Relaxed structures from a DFT study of these cases:
- an O vacancy with added NH near the interface of orthorhombic Hf0.5Zr0.5O2(100) on amorphous Al2O3
- an O vacancy near the interface of orthorhombic Hf0.5Zr0.5O2(100) on amorphous Al2O3

They can include metastable forms and reference structures, such as a clean host or a free molecule. Learned potentials proposed many of the starting structures, and made any amorphous part.

A periodic cell (Al54HHf25NO180Zr25, charge +3, net moment 1 μB), relaxed in r2SCAN:
286
Lattice="11.3069 0 0 0.0483 11.343 0 0 0 24.4208" pbc="T T T"
O 6.197 1.579 0.1
O 7.093 3.961 0.079
O 8.605 6.131 0.144
O 3.611 8.186 0.097
O 7.476 8.725 0.111
O 4.482 10.763 0.081
O 1.382 3.411 0.173
O 4.678 4.479 0.218
O 8.929 2.173 0.448
O 10.058 10.1 0.355
O 11.113 6.459 0.513
O 1.8 10.992 0.515
Zr 6.414 11.074 0.923
Zr 4.128 6.386 1.033
Zr 1.901 1.647 1.133
Zr 8.855 4.27 1.131
Zr 11.081 8.343 1.204
Hf 5.529 3.034 1.446
Hf 1.061 5.073 1.404
Hf 3.233 9.732 1.441
Hf 9.854 0.628 1.521
Hf 7.523 7.225 1.479
O 3.778 1.813 1.806
O 1.53 8.594 2.05
O 8.16 10.947 1.96
O 10.636 4.032 2.061
O 5.908 6.183 2.224
O 9.427 7.926 2.402
O 0.39 1.142 2.486
O 2.782 5.64 2.521
O 5.07 10.211 2.462
O 7.296 3.413 2.572
O 6.056 1.211 2.702
O 3.847 7.999 2.718
O 1.617 3.394 2.778
O 8.353 5.678 2.776
O 10.573 10.266 2.819
O 0.36 6.395 3.101
O 7.081 8.545 3.097
O 2.627 10.946 3.108
O 9.371 1.761 3.201
O 4.863 3.936 3.214
Zr 4.332 0.648 3.694
Zr 8.79 9.674 3.666
Zr 11.124 2.901 3.756
Zr 6.573 5.132 3.836
Zr 2.098 7.428 3.758
Hf 9.858 6.385 4.037
Hf 7.535 1.855 4.054
Hf 3.055 4.092 4.088
Hf 5.307 8.663 4.054
Hf 0.785 10.912 4.056
O 3.154 2.027 4.621
O 0.931 8.872 4.628
O 7.697 11.123 4.613
O 9.979 4.352 4.654
O 5.421 6.619 4.695
O 0.132 1.287 5.121
O 2.395 5.83 5.127
O 9.197 8.108 5.077
O 4.668 10.397 5.108
O 6.915 3.546 5.204
O 5.787 1.313 5.379
O 1.281 3.564 5.396
O 8.068 5.849 5.365
O 3.533 8.134 5.37
O 10.336 10.389 5.388
O 8.827 2.044 5.819
O 4.32 4.295 5.843
O 11.104 6.58 5.801
O 6.6 8.86 5.793
O 2.06 11.09 5.828
Zr 10.998 8.647 6.337
Zr 6.505 10.905 6.348
Zr 1.935 1.798 6.369
Zr 8.73 4.104 6.374
Zr 4.213 6.369 6.375
Hf 9.974 0.635 6.671
Hf 5.484 2.892 6.728
Hf 0.94 5.162 6.682
Hf 7.755 7.439 6.671
Hf 3.242 9.709 6.691
O 3.772 1.73 7.286
O 10.56 4.009 7.295
O 6.069 6.291 7.256
O 1.518 8.586 7.278
O 8.323 10.828 7.277
O 0.432 1.13 7.737
O 2.703 5.668 7.715
O 7.26 3.426 7.802
O 9.519 7.965 7.756
O 5.028 10.216 7.771
O 1.584 3.395 8.04
O 8.439 5.698 7.98
O 3.872 7.966 8.001
O 10.675 10.208 7.981
O 6.129 1.177 8.076
O 7.168 8.552 8.439
O 9.386 1.778 8.472
O 4.886 4.033 8.473
O 0.35 6.301 8.457
O 2.671 10.833 8.495
Zr 4.353 0.607 9.005
Zr 11.064 2.9 9.014
Zr 6.621 5.185 8.982
Zr 2.066 7.428 8.97
Zr 8.897 9.703 8.985
Hf 3.051 4.095 9.274
Hf 9.856 6.401 9.334
Hf 5.363 8.632 9.306
Hf 0.8 10.878 9.258
Hf 7.599 1.905 9.395
O 5.38 6.598 9.816
O 3.257 2.063 9.921
O 0.939 8.866 9.932
O 7.762 11.186 9.892
O 9.989 4.372 9.98
O 2.423 5.799 10.248
O 0.196 1.244 10.316
O 6.924 3.605 10.422
O 9.279 8.125 10.43
O 4.756 10.364 10.463
O 8.037 5.884 10.56
O 10.314 10.464 10.6
O 1.312 3.585 10.738
O 3.518 8.158 10.697
O 5.816 1.321 10.852
O 6.727 8.87 11.003
O 8.902 2.046 11.145
O 4.34 4.328 11.151
O 11.151 6.642 11.197
O 2.115 11.009 11.181
Zr 1.901 1.694 11.468
Zr 4.151 6.332 11.52
Zr 6.688 10.81 11.54
Zr 11.043 8.785 11.624
Zr 8.662 4.148 11.658
Hf 0.9 5.18 11.957
Hf 7.861 7.405 11.965
Hf 3.352 9.684 12.001
Hf 10.081 0.675 12.141
Hf 5.335 2.901 12.053
O 5.832 6.84 12.44
O 3.526 1.977 12.681
O 10.533 4.175 12.653
O 8.46 10.767 12.704
O 2.509 6.129 12.754
O 1.555 8.668 12.81
O 0.468 1.674 12.927
O 7.101 3.177 12.974
O 8.242 5.676 13.116
O 9.629 8.069 13.12
O 11.053 10.366 13.113
O 5.865 0.184 13.444
N 5.148 10.383 13.355
O 3.901 8.237 13.711
O 7.293 8.439 13.709
O 9.515 1.981 13.87
Al 11.04 3.014 13.94
O 1.493 3.883 13.959
O 2.775 10.662 13.98
O 4.446 3.793 14.13
Al 2.201 7.289 14.096
Al 5.704 7.66 14.065
Al 8.731 9.532 14.058
Al 2.972 2.84 14.154
Al 1.096 9.914 14.224
H 2.727 0.271 14.31
Al 7.997 2.66 14.371
O 0.354 6.376 14.382
Al 10.196 7.328 14.722
Al 7.731 5.634 14.812
O 5.974 6.009 14.848
Al 4.234 9.765 15.097
Al 6.463 0.143 15.173
Al 4.474 5.138 15.233
O 2.454 1.666 15.258
O 2.824 5.917 15.313
O 1.547 8.452 15.321
O 7.027 1.726 15.436
O 8.19 4.051 15.427
Al 1.032 5.026 15.396
O 10.104 9.013 15.371
O 7.9 10.459 15.358
O 10.893 3.872 15.585
O 5.465 8.502 15.605
O 8.921 6.601 15.708
O 0.72 10.956 15.657
O 5.025 11.235 15.929
Al 1.618 0.86 16.52
O 3.236 9.843 16.562
Al 11.029 9.897 16.623
Al 9.469 3.904 16.698
O 4.418 4.835 16.973
Al 2.196 8.577 17.008
Al 8.278 10.222 17.073
Al 7.379 1.962 17.16
O 1.224 5.25 17.213
Al 6.166 8.104 17.163
O 9.123 2.246 17.283
O 7.901 8.568 17.445
O 6.676 6.392 17.452
O 9.86 10.832 17.498
Al 2.96 5.65 17.581
Al 4.302 10.941 17.569
O 7.28 0.252 17.695
O 0.458 1.426 17.736
Al 8.594 6.83 17.727
O 2.759 0.609 17.845
O 6.467 3.202 17.788
O 3.145 7.365 17.804
Al 5.938 4.809 17.922
O 0.741 9.151 17.852
O 9.077 5.039 17.978
O 5.354 9.402 18.008
O 10.361 7.15 18.246
Al 10.12 1.124 18.314
Al 0.235 5.85 18.598
O 5.051 0.328 19.011
Al 1.631 1.109 19.172
Al 0.049 8.325 19.334
Al 6.867 0.132 19.431
O 3.138 5.348 19.359
O 1.24 6.998 19.488
O 1.697 2.864 19.737
O 5.861 4.891 19.678
O 8.011 6.763 19.713
Al 5.032 9.197 19.7
O 10.225 2.163 19.792
O 10.886 4.765 19.811
Al 3.076 7.245 19.819
O 8.836 0.217 19.887
O 5.029 7.453 19.882
O 3.248 9.201 19.875
O 0.506 11.199 19.934
Al 9.075 5.126 19.996
O 9.82 8.896 20.137
O 6.84 1.632 20.346
O 8.12 3.712 20.315
Al 3.073 3.877 20.286
Al 6.331 6.409 20.347
O 4.461 2.828 20.365
Al 0.117 3.229 20.433
O 6.458 10.05 20.361
O 2.739 0.554 20.503
Al 4.418 1.08 20.458
Al 6.282 3.361 20.534
Al 8.622 1.998 20.623
Al 10.247 10.591 20.641
Al 2.053 10.251 20.744
O 0.819 8.955 20.966
Al 8.908 7.694 21.16
O 9.319 5.993 21.591
O 3.036 7.182 21.802
O 4.99 0.304 21.964
O 2.524 4.307 21.956
O 7.734 8.699 22.04
O 0.236 2.773 22.133
O 6.419 6.235 22.083
Al 6.318 10.327 22.107
O 6.257 3.493 22.321
O 8.758 2.055 22.386
O 0.463 6.368 22.438
Al 0.269 8.124 22.41
O 2.764 10.118 22.419
O 10.283 10.59 22.388
O 5.283 8.905 22.508
Al 2.12 5.914 22.645
Al 3.58 8.575 22.796
Al 1.804 2.996 22.934
O 9.865 8.005 22.906
Al 3.634 0.151 23.113
Al 6.566 7.782 23.095
Al 10.06 6.01 23.301
O 2.736 1.613 23.403
Al 7.341 2.465 23.442
Al 10.194 2.477 23.401
Al 6.049 4.965 23.412
Al 8.835 9.597 23.393
O 7.441 10.897 23.366
O 10.031 4.229 23.777
O 0.81 8.957 23.825
Al 0.238 10.698 23.801
O 11.136 1.113 24.233
O 5.908 6.689 24.328
O 2.399 5.845 24.374

A periodic cell (Al54HHf25NO180Zr25, charge +2), relaxed in r2SCAN:
286
Lattice="11.3069 0 0 0.0483 11.343 0 0 0 24.4208" pbc="T T T"
O 6.198 1.589 0.096
O 7.099 3.969 0.072
O 8.612 6.133 0.149
O 3.614 8.192 0.103
O 7.488 8.723 0.112
O 4.484 10.773 0.085
O 1.382 3.417 0.167
O 4.682 4.486 0.22
O 10.066 10.099 0.363
O 8.938 2.177 0.453
O 11.119 6.461 0.515
O 1.805 10.996 0.518
Zr 6.419 11.087 0.929
Zr 4.135 6.393 1.04
Zr 1.907 1.655 1.133
Zr 8.861 4.271 1.136
Zr 11.09 8.342 1.212
Hf 5.536 3.043 1.449
Hf 1.069 5.078 1.408
Hf 3.242 9.74 1.449
Hf 9.862 0.631 1.526
Hf 7.534 7.23 1.485
O 3.784 1.823 1.803
O 8.166 10.954 1.959
O 10.646 4.036 2.058
O 1.539 8.602 2.055
O 5.918 6.186 2.223
O 9.435 7.932 2.406
O 0.401 1.147 2.486
O 2.79 5.648 2.524
O 5.081 10.218 2.464
O 7.304 3.42 2.565
O 6.063 1.219 2.698
O 3.856 8.008 2.725
O 1.627 3.402 2.778
O 8.363 5.684 2.78
O 10.578 10.276 2.83
O 0.369 6.406 3.1
O 7.09 8.55 3.101
O 2.637 10.953 3.111
O 9.383 1.771 3.198
O 4.872 3.945 3.214
Zr 4.344 0.655 3.703
Zr 8.799 9.677 3.679
Zr 11.136 2.906 3.762
Zr 6.582 5.142 3.844
Zr 2.108 7.438 3.77
Hf 9.87 6.391 4.048
Hf 7.547 1.861 4.054
Hf 3.065 4.1 4.095
Hf 5.319 8.67 4.067
Hf 0.797 10.915 4.067
O 3.166 2.036 4.619
O 9.991 4.358 4.649
O 0.944 8.877 4.635
O 7.709 11.131 4.611
O 5.431 6.627 4.693
O 0.145 1.293 5.12
O 2.407 5.839 5.13
O 9.21 8.115 5.082
O 4.681 10.405 5.113
O 6.93 3.551 5.191
O 5.796 1.322 5.368
O 1.297 3.571 5.4
O 8.082 5.856 5.37
O 3.549 8.142 5.382
O 10.356 10.392 5.401
O 8.842 2.047 5.813
O 4.336 4.308 5.839
O 11.12 6.586 5.804
O 6.614 8.866 5.798
O 2.077 11.096 5.829
Zr 1.948 1.804 6.379
Zr 8.744 4.108 6.381
Zr 4.23 6.379 6.391
Zr 11.009 8.652 6.361
Zr 6.516 10.917 6.36
Hf 9.984 0.638 6.684
Hf 5.497 2.898 6.725
Hf 0.961 5.172 6.694
Hf 7.767 7.447 6.687
Hf 3.257 9.718 6.712
O 3.785 1.742 7.286
O 10.577 4.018 7.29
O 6.084 6.29 7.253
O 1.535 8.594 7.289
O 8.336 10.828 7.275
O 0.448 1.135 7.733
O 2.725 5.675 7.721
O 7.267 3.432 7.777
O 9.533 7.967 7.759
O 5.045 10.222 7.78
O 6.149 1.177 8.039
O 1.6 3.406 8.043
O 8.457 5.699 7.983
O 3.89 7.976 8.021
O 10.679 10.217 8.001
O 9.401 1.79 8.462
O 4.901 4.026 8.478
O 0.374 6.309 8.461
O 7.178 8.546 8.452
O 2.686 10.845 8.496
Zr 4.383 0.62 9.013
Zr 11.077 2.91 9.018
Zr 6.645 5.179 8.99
Zr 2.094 7.434 8.996
Zr 8.89 9.716 9.02
Hf 3.073 4.082 9.292
Hf 9.876 6.408 9.341
Hf 5.381 8.638 9.348
Hf 0.818 10.877 9.269
Hf 7.609 1.89 9.39
O 5.4 6.59 9.821
O 3.243 2.054 9.923
O 0.959 8.87 9.932
O 7.759 11.182 9.894
O 10.003 4.377 9.977
O 0.187 1.248 10.304
O 2.459 5.795 10.256
O 6.991 3.608 10.379
O 9.307 8.128 10.431
O 4.767 10.38 10.461
O 8.056 5.897 10.561
O 10.326 10.466 10.622
O 1.314 3.595 10.738
O 3.563 8.166 10.735
O 5.803 1.355 10.761
O 6.751 8.877 11.029
O 8.902 2.031 11.147
O 4.376 4.293 11.181
O 11.187 6.646 11.191
O 2.121 11.013 11.189
Zr 1.873 1.686 11.468
Zr 4.176 6.318 11.529
Zr 11.073 8.792 11.638
Zr 6.644 10.842 11.611
Zr 8.657 4.145 11.652
Hf 0.915 5.183 11.971
Hf 7.877 7.415 11.969
Hf 5.297 2.81 12.104
Hf 3.418 9.734 12.056
Hf 10.06 0.666 12.159
O 5.84 6.864 12.447
O 10.54 4.187 12.644
O 3.45 2.005 12.7
O 8.441 10.754 12.727
O 2.533 6.134 12.772
O 1.56 8.671 12.834
O 0.441 1.683 12.931
O 7.079 3.181 12.954
O 8.25 5.658 13.107
O 9.67 8.067 13.108
O 11.049 10.373 13.129
O 5.744 0.513 13.304
N 5.241 10.379 13.274
O 3.915 8.279 13.724
O 7.383 8.307 13.791
O 9.491 2.006 13.868
Al 11.017 3.029 13.94
O 1.472 3.902 13.975
O 2.739 10.685 13.986
Al 2.201 7.309 14.1
Al 5.722 7.682 14.07
Al 8.72 9.517 14.075
Al 2.939 2.856 14.18
O 4.428 3.778 14.167
Al 1.092 9.921 14.234
H 2.708 0.289 14.305
Al 7.963 2.671 14.365
O 0.356 6.383 14.381
Al 10.195 7.33 14.718
Al 7.723 5.66 14.796
O 5.962 6.017 14.846
Al 6.391 0.152 14.945
Al 4.265 9.812 15.039
Al 4.47 5.144 15.237
O 2.416 1.696 15.289
O 2.821 5.932 15.335
O 1.527 8.456 15.334
O 7.838 10.48 15.31
O 7.015 1.696 15.406
O 8.145 4.064 15.422
Al 1.011 5.037 15.403
O 10.073 9.012 15.382
O 10.862 3.893 15.587
O 5.47 8.524 15.599
O 8.942 6.577 15.716
O 0.698 10.953 15.673
O 5.047 11.263 15.898
Al 1.606 0.848 16.529
O 3.254 9.861 16.522
Al 11.002 9.895 16.633
Al 9.425 3.921 16.687
O 4.42 4.853 16.98
Al 2.203 8.613 17
Al 8.23 10.253 17.021
Al 7.34 1.937 17.121
Al 6.169 8.12 17.146
O 1.215 5.256 17.216
O 9.093 2.256 17.258
O 6.677 6.406 17.45
O 7.902 8.586 17.42
O 9.825 10.844 17.482
Al 4.322 10.957 17.532
Al 2.955 5.673 17.561
O 7.282 0.262 17.724
O 0.448 1.418 17.745
Al 8.591 6.843 17.711
O 2.753 0.594 17.85
O 6.463 3.199 17.774
O 3.127 7.387 17.811
Al 5.947 4.813 17.911
O 0.737 9.166 17.858
O 9.051 5.046 17.986
O 5.351 9.408 17.999
O 10.357 7.154 18.249
Al 10.095 1.143 18.275
Al 0.232 5.854 18.601
O 5.045 0.325 19.009
Al 1.627 1.102 19.176
O 3.129 5.356 19.348
Al 0.049 8.33 19.337
Al 6.869 0.131 19.443
O 1.231 6.998 19.5
O 1.687 2.862 19.734
O 5.864 4.899 19.669
O 8.004 6.777 19.716
Al 5.02 9.211 19.686
O 10.205 2.158 19.773
O 10.875 4.76 19.803
Al 3.069 7.252 19.813
O 8.813 0.21 19.929
O 5.019 7.465 19.883
O 3.239 9.206 19.88
Al 9.063 5.13 19.986
O 0.51 11.2 19.956
O 9.823 8.9 20.142
O 8.113 3.713 20.32
Al 3.062 3.883 20.273
Al 6.323 6.421 20.34
O 6.822 1.637 20.356
O 4.452 2.835 20.358
Al 0.1 3.22 20.42
O 6.443 10.049 20.366
O 2.74 0.56 20.51
Al 4.42 1.085 20.453
Al 6.274 3.369 20.529
Al 8.608 1.995 20.623
Al 10.24 10.597 20.648
Al 2.049 10.256 20.752
O 0.822 8.952 20.974
Al 8.906 7.697 21.156
O 9.318 5.995 21.586
O 3.037 7.184 21.808
O 4.988 0.31 21.967
O 2.517 4.308 21.95
O 7.737 8.704 22.041
O 0.226 2.769 22.123
O 6.415 6.243 22.078
Al 6.315 10.33 22.111
O 6.246 3.503 22.318
O 8.751 2.061 22.387
O 0.463 6.366 22.442
Al 0.269 8.123 22.414
O 2.765 10.12 22.425
O 10.284 10.587 22.397
O 5.285 8.909 22.524
Al 2.122 5.914 22.646
Al 3.582 8.576 22.801
Al 1.795 2.995 22.926
O 9.866 8.003 22.909
Al 3.634 0.155 23.114
Al 6.571 7.787 23.097
Al 10.059 6.011 23.299
O 2.733 1.617 23.4
Al 7.332 2.478 23.433
Al 10.19 2.478 23.402
Al 6.049 4.975 23.411
Al 8.839 9.597 23.398
O 7.44 10.897 23.371
O 10.031 4.231 23.774
O 0.813 8.955 23.829
Al 0.242 10.697 23.807
O 11.138 1.114 24.23
O 5.913 6.694 24.328
O 2.406 5.849 24.375

A periodic cell (Al54HHf25NO180Zr25), relaxed in r2SCAN:
286
Lattice="11.3069 0 0 0.0483 11.343 0 0 0 24.4208" pbc="T T T"
O 7.11 3.956 0.038
O 6.202 1.588 0.088
O 3.614 8.179 0.112
O 7.505 8.702 0.119
O 4.484 10.77 0.093
O 1.384 3.403 0.163
O 4.691 4.478 0.221
O 8.618 6.12 0.16
O 10.074 10.077 0.376
O 8.98 2.174 0.492
O 11.128 6.446 0.514
O 1.813 10.982 0.515
Zr 6.427 11.09 0.933
Zr 4.143 6.386 1.049
Zr 1.916 1.645 1.133
Zr 8.865 4.255 1.144
Zr 11.101 8.317 1.222
Hf 1.079 5.069 1.414
Hf 9.876 0.619 1.54
Hf 5.547 3.042 1.456
Hf 7.546 7.22 1.501
Hf 3.255 9.733 1.462
O 3.793 1.824 1.797
O 8.171 10.951 1.959
O 10.654 4.041 2.064
O 1.551 8.599 2.058
O 5.928 6.174 2.227
O 9.444 7.928 2.415
O 0.416 1.145 2.489
O 2.799 5.647 2.526
O 5.095 10.219 2.471
O 7.314 3.419 2.56
O 6.072 1.223 2.7
O 3.871 8.008 2.734
O 1.637 3.405 2.782
O 8.371 5.679 2.796
O 10.582 10.28 2.852
O 0.378 6.413 3.096
O 7.1 8.545 3.111
O 2.65 10.952 3.114
O 9.397 1.767 3.212
O 4.881 3.943 3.215
Zr 4.357 0.657 3.719
Zr 8.808 9.674 3.704
Zr 11.149 2.908 3.777
Zr 2.119 7.443 3.786
Zr 6.592 5.145 3.867
Hf 7.563 1.862 4.072
Hf 3.077 4.103 4.111
Hf 9.883 6.391 4.069
Hf 5.333 8.675 4.089
Hf 0.81 10.916 4.091
O 3.178 2.038 4.618
O 0.951 8.879 4.637
O 7.718 11.134 4.617
O 10.004 4.357 4.654
O 5.447 6.635 4.697
O 0.156 1.298 5.129
O 2.421 5.846 5.134
O 9.222 8.119 5.092
O 4.697 10.414 5.126
O 6.947 3.554 5.194
O 5.81 1.33 5.37
O 1.316 3.575 5.407
O 8.1 5.86 5.387
O 3.563 8.152 5.383
O 10.374 10.394 5.422
O 8.851 2.046 5.826
O 4.355 4.315 5.839
O 11.135 6.587 5.808
O 6.626 8.872 5.815
O 2.095 11.101 5.834
Zr 1.962 1.812 6.405
Zr 8.761 4.114 6.415
Zr 4.239 6.395 6.414
Zr 11.023 8.655 6.394
Zr 6.524 10.932 6.392
Hf 10 0.643 6.714
Hf 5.51 2.907 6.746
Hf 0.978 5.174 6.726
Hf 7.776 7.451 6.721
Hf 3.278 9.726 6.743
O 3.8 1.743 7.287
O 10.596 4.014 7.296
O 6.095 6.284 7.257
O 1.556 8.602 7.285
O 8.343 10.838 7.289
O 0.472 1.138 7.741
O 2.748 5.687 7.724
O 7.279 3.446 7.782
O 9.541 7.981 7.765
O 5.067 10.237 7.811
O 6.166 1.188 8.031
O 8.464 5.707 8
O 3.924 7.991 8.012
O 10.685 10.229 8.017
O 1.623 3.423 8.055
O 9.42 1.795 8.476
O 4.908 4.016 8.493
O 0.39 6.321 8.455
O 7.185 8.543 8.482
O 2.702 10.831 8.507
Zr 4.401 0.632 9.048
Zr 6.635 5.204 9.029
Zr 2.138 7.434 9.013
Zr 11.124 2.897 9.055
Zr 8.891 9.739 9.065
Hf 0.839 10.852 9.303
Hf 7.627 1.912 9.402
Hf 3.1 4.066 9.362
Hf 9.901 6.417 9.362
Hf 5.401 8.657 9.421
O 5.399 6.607 9.842
O 3.19 2.015 9.918
O 0.939 8.839 9.916
O 7.736 11.207 9.919
O 10.055 4.385 9.98
O 0.207 1.224 10.316
O 2.451 5.795 10.254
O 7 3.625 10.383
O 9.301 8.142 10.421
O 4.774 10.419 10.531
O 8.072 5.916 10.562
O 10.329 10.458 10.618
O 5.742 1.422 10.703
O 1.322 3.532 10.738
O 3.552 8.157 10.683
O 6.725 8.942 11.092
O 8.866 2.03 11.166
O 4.345 4.298 11.205
O 11.13 6.621 11.204
O 2.136 10.947 11.209
Zr 1.899 1.598 11.535
Zr 4.124 6.356 11.621
Zr 8.652 4.204 11.681
Zr 11.08 8.776 11.661
Zr 6.602 11.026 11.672
Hf 0.837 5.09 11.94
Hf 7.872 7.45 11.96
Hf 3.467 9.654 12.145
Hf 10.027 0.629 12.183
Hf 5.38 2.867 12.18
O 5.953 6.707 12.4
O 10.487 4.11 12.649
O 3.491 1.946 12.734
O 8.477 10.664 12.687
O 2.418 5.962 12.757
O 1.542 8.548 12.798
O 0.411 1.637 12.952
O 7.081 3.62 12.994
O 8.445 5.776 13.124
O 9.644 8.115 13.116
O 11.135 10.362 13.112
O 6.484 1.211 13.187
O 3.92 7.792 13.412
H 6.057 9.476 13.379
N 5.351 10.22 13.383
O 9.397 1.945 13.843
O 7.32 8.27 13.824
O 1.4 3.865 13.899
O 2.873 10.447 13.938
Al 10.947 2.96 13.95
Al 5.664 7.526 14.033
O 4.419 3.747 14.133
Al 2.156 7.189 14.054
Al 8.671 9.498 14.086
Al 7.763 2.528 14.237
Al 2.901 2.838 14.175
Al 1.208 9.9 14.205
O 0.313 6.348 14.429
Al 6.295 0.233 14.723
Al 7.734 5.543 14.72
Al 10.132 7.287 14.694
O 5.973 5.926 14.852
Al 4.236 9.943 15.064
Al 4.466 5.072 15.242
O 7.758 10.52 15.247
O 1.614 8.403 15.298
O 8.114 3.961 15.371
Al 0.974 4.947 15.388
O 2.795 5.818 15.35
O 10.032 8.986 15.388
O 6.927 1.703 15.509
O 2.318 2.044 15.528
O 5.254 8.426 15.526
O 10.821 3.829 15.584
O 0.752 10.934 15.648
O 8.891 6.52 15.712
O 5.046 11.335 15.877
Al 1.626 0.868 16.521
Al 9.36 3.879 16.646
O 3.236 9.916 16.566
Al 10.988 9.909 16.586
Al 8.168 10.268 16.946
O 4.422 4.812 16.986
Al 2.211 8.616 16.969
Al 6.104 8.104 17.05
Al 7.296 1.924 17.168
O 1.174 5.218 17.207
O 9.056 2.243 17.3
O 7.847 8.577 17.311
O 9.785 10.835 17.439
Al 2.923 5.642 17.497
O 6.624 6.409 17.454
Al 4.328 11.007 17.519
Al 8.548 6.824 17.632
O 7.272 0.242 17.77
O 0.43 1.345 17.761
O 3.103 7.361 17.784
O 0.708 9.138 17.813
O 2.77 0.638 17.869
O 6.446 3.167 17.93
Al 5.934 4.803 17.927
O 5.349 9.405 17.942
O 8.981 5.02 17.959
O 10.312 7.122 18.239
Al 10.071 1.121 18.253
Al 0.203 5.831 18.576
O 5.036 0.262 19.047
Al 1.614 1.08 19.177
O 3.1 5.336 19.315
Al 11.331 8.309 19.299
Al 6.883 0.087 19.475
O 1.202 6.979 19.478
Al 4.994 9.222 19.625
O 1.66 2.841 19.74
O 5.832 4.915 19.687
O 7.973 6.774 19.718
O 10.189 2.105 19.785
O 10.839 4.728 19.771
Al 3.05 7.233 19.767
O 3.211 9.194 19.846
Al 9.028 5.118 19.947
O 4.986 7.476 19.875
O 8.789 0.166 19.982
O 0.507 11.165 19.974
O 9.814 8.879 20.135
Al 3.043 3.867 20.247
O 4.433 2.812 20.328
O 8.104 3.686 20.317
Al 6.294 6.439 20.336
O 6.807 1.6 20.388
Al 0.069 3.198 20.411
O 6.426 9.998 20.373
O 2.723 0.542 20.527
Al 4.404 1.063 20.462
Al 6.261 3.348 20.464
Al 8.594 1.966 20.634
Al 2.035 10.229 20.746
Al 10.237 10.568 20.657
O 0.811 8.921 20.968
Al 8.891 7.673 21.138
O 9.312 5.974 21.569
O 3.029 7.165 21.805
O 2.513 4.286 21.94
O 4.979 0.289 21.976
O 7.742 8.687 22.049
O 0.205 2.758 22.123
O 6.403 6.247 22.077
Al 6.303 10.302 22.114
O 6.209 3.507 22.279
O 8.73 2.053 22.406
O 0.462 6.337 22.441
Al 0.268 8.096 22.409
O 2.766 10.088 22.42
O 10.279 10.557 22.408
Al 2.124 5.892 22.642
O 5.286 8.891 22.558
Al 3.581 8.547 22.802
Al 1.78 2.976 22.915
O 9.867 7.973 22.91
Al 3.619 0.129 23.117
Al 6.579 7.774 23.109
Al 10.052 5.994 23.288
O 2.724 1.599 23.392
Al 7.274 2.487 23.378
Al 10.176 2.464 23.418
Al 6.042 4.971 23.396
Al 8.842 9.574 23.403
O 7.431 10.873 23.376
O 10.028 4.22 23.773
O 0.813 8.931 23.826
Al 0.242 10.672 23.813
O 11.142 1.091 24.224
O 5.919 6.68 24.334
O 2.417 5.833 24.373
